DFT results

[DFT-LDA] PbCl2, 2D slab, bilayer, 0° twist, Cl atop Pb: VBM depth below vacuum = 7.18 eV